crystal	space group	system	theory	remark	result
disilicon dinitride oxide (Si$_{2}$N$_{2}$O)	Cmc2$_{1}$	missing O atom, charge -1, spin 1/2, about C1 symmetry, nucleus: Si with 3 N at 1.79 to 1.83 Å and 1 Si at 2.38 Å, 2.38 Å from the atom with the most spin	HSE06	the isotropic part lacks core polarization	isotropic ²⁹Si hyperfine parameter A$_{iso}$ -1.43 MHz; ²⁹Si anisotropic hyperfine parameter b (with A∥ = a + 2b) -17.8 MHz
SiClI$_{3}$(ads) → SiClI$_{2}$(ads) + I(ads) on Si-terminated C54-phase TiSi$_{2}$(111)	-	-	RPBE//rev-vdW-DF2	the reactant is unbound in this method, so this means little	activation energy (E$_{a}$) relative to the adsorbed reactant state 0.31 eV
gas-phase dissociation In(allyl)Me2 → InMe2 + allyl	-	-	r2SCAN-D4//ωB97X-D3(BJ)	not checked against measurements	BDE(0 K) 1.79 eV
the reaction CH2CH* → CH2* + CH* on Si-terminated TaSi2(10-12)	-	-	harmonic transition-state theory on optB88-vdW//rev-vdW-DF2	the same calculation in rev-vdW-DF2 missed its lab check on barriers	log10 k$_{fwd}$ (s⁻¹) at 200 °C 5.9; log10 k$_{fwd}$ (s⁻¹) at 300 °C 7.1; log10 k$_{fwd}$ (s⁻¹) at 400 °C 8.0
amorphous In-Zn oxide (In:Zn = 5:1)	-	Zn atom (neighbours O at 1.98, 2.03, 2.03 and 2.09 Å; H at 1.85 Å; nearest metal Zn at 2.98 Å; 1.85 Å from the defect) at interstitial H (charge 0; as H on metal; nearest metals Zn at 1.9 Å, Zn at 2.8 Å, Zn at 3.0 Å, In at 3.0 Å and In at 3.1 Å)	r²SCAN	a learned potential made the glass; the isotropic part lacks core polarization; this form is never the stable one in HSE06	⁶⁷Zn isotropic hf coupling -45.3 MHz; smallest-magnitude principal value of the ⁶⁷Zn hyperfine tensor -36.4 MHz; principal ⁶⁷Zn HFCC (middle in magnitude) -43.5 MHz; largest-magnitude ⁶⁷Zn A-tensor principal component -56.1 MHz
L12 Pd$_{3}$La	-	r2SCAN structure	r2SCAN + SOC + Boltzmann transport with a constant mean free path	the same calculation in r2SCAN missed its lab check	apparent carrier concentration from the magnitude of the mean Hall coefficient at 295 K 5.28 ×10²² cm⁻³; ratio of Hall mobility to mean free path (in nm) at 295 K 0.624 cm²/Vs
gaseous SeO2Cl	-	name: chlorodioxoselenium	r2SCAN-D4//ωB97X-D3(BJ)	this method's mean absolute error is over its lab check's limit	adiabatic electron affinity (AEA) 4.29 eV
elementary step CH$_{3}$CH$_{2}$CH$_{2}$CH* → CH$_{3}$CH$_{2}$CH$_{2}$C* + H* on the Al-terminated (110) surface of γ-TiAl	-	-	rev-vdW-DF2	this method missed its lab check	activation energy (E$_{a}$) relative to the adsorbed reactant state 0.42 eV
amorphous InGaZnO4 (cooled at 270 K/ps)	-	O atom (bonded to 2 In and 2 Zn; 2.47 Å from the defect) at interstitial H (charge -1; as H on metal; nearest metals Ga at 1.6 Å, Zn at 2.3 Å, Zn at 2.5 Å, In at 3.1 Å and Ga at 3.1 Å)	r²SCAN	not checked against measurements; a learned potential made the glass; usually not the lowest form at this charge; without the cell's charged background, about 0.2 eV higher per unit of positive charge; with the core hole its sign may differ	O 1s binding energy shift without final-state effects, relative to the O average in the defect-free film -0.14 eV; initial-state oxygen 1s core-electron binding energy minus that of the same atom without the defect -0.07 eV
reaction Ti(CH3CH(CH3)O)* → Ti(CH3C(CH3)O)* + H* on Al-terminated Al3Ti(110)	-	-	r2SCAN+rVV10//rev-vdW-DF2	this method puts whole depositions too far uphill; may include the slab's own magnetism	reaction energy with each species adsorbed separately 0.60 eV
regular network O atom close to the interface of amorphous Al$_{2}$O$_{3}$ on amorphous In$_{3}$GaZn$_{2}$O$_{8}$	-	2.0 Å into the amorphous Al2O3 from interface 1, total charge +1, reaction: O-H → H on another O, sought towards the channel's middle	r2SCAN + harmonic transition-state theory	one path at one site in one model; only H's modes are counted; no tunnelling; not checked against measurements	forward H/D kinetic isotope effect at 125 °C 3.2; forward H/D kinetic isotope effect at 400 °C 2.2; kinetic isotope effect on the reverse rate constant, k$_{H}$/k$_{D}$, at 125 °C 3.5; kinetic isotope effect on the reverse rate constant, k$_{H}$/k$_{D}$, at 400 °C 2.3
non-crystalline SiO$_{2}$ with 4.1 surface OH groups per square nanometer	-	reaction [C4H9O3P]H* + Hf(OtBu)4 → [C4H9O3P]Hf(OtBu)3* + tBuOH (Hf(OtBu)4 = tetrakis(tert-butoxo)hafnium) at a full inhibitor layer of butylphosphonic acid (bound by BuPO3H2 + OH* → PC4H10O3* + H2O; 3.4 per nm²), less one molecule per cell,, 1.45 nm² cell, gas at 10 Pa	transition-state theory on r2SCAN+rVV10	not checked against measurements; a chelated product may be lower; an upper limit; one patch of a glass that a learned potential made; the slab has a lower form; with estimated vibrations	log₁₀ of the net reaction rate per surface site (s⁻¹) at 150 °C, side reactions ignored 4.1; log₁₀ of the net reaction rate per surface site (s⁻¹) at 250 °C, side reactions ignored 4.0; log₁₀ of the net reaction rate per surface site (s⁻¹) at 350 °C, side reactions ignored 4.0
monoclinic hafnium(IV) oxide	-	Al–F defect pair (Al$_\text{Hf}$–F$_\text{i}$), charge -1, spin 1/2, about C1 symmetry, nucleus: O with 1 O at 2.07 Å and 3 Hf at 2.08 to 2.16 Å, 2.07 Å from the atom with the most spin	HSE06	this charge is never the stable one	¹⁷O isotropic hyperfine coupling constant -53.1 MHz; axial component of the ¹⁷O hyperfine tensor, (A∥ − A$_{iso}$)/2 -60.0 MHz; ¹⁷O quadrupole coupling constant -3.93 MHz; electric field gradient asymmetry parameter 0.33; spin-up minus spin-down electron count in the atom's Voronoi cell 0.354 electrons; s-projected spin magnetization within the atom's PAW sphere 0.009 electrons
amorphous oxide with a metal composition of In:Ga:Zn = 5:1:3	-	O atom (of a hydroxyl; neighbours Ga at 1.96 Å (which has 4 O), In at 2.27 Å (6 O), In at 2.30 Å (6 O); H at 1.001 Å; 1.0 Å from the defect) at interstitial H (charge +1; as a hydroxyl; nearest metals Zn at 2.4 Å, In at 2.6 Å, Ga at 2.6 Å, In at 2.8 Å and In at 3.1 Å), 1 eV broadening, energy scale calibrated to ZnO's measured peak	LAK with a full core hole on r2SCAN geometries	not checked against measurements; a learned potential made the glass	O K-edge absorption intensity at the top of peak 1 of 2 (as a cross section) 1.08 Mb; O K-edge XAS peak cross-section (peak 2 of 2) 1.34 Mb
gaseous PbF4	-	name: lead tetrafluoride	ωB97X-D3(BJ)	-	distance between the central Pb atom and a coordinating F atom 1.972 Å; smallest ∠(F–Pb–F) 109 °; maximum F-Pb-F angle 110 °
tausonite (strontium titanium trioxide)	-	Pb incorporated on the Sr sublattice	r²SCAN	-	Q$_{Bader}$(Pb), q = 0 1.44 e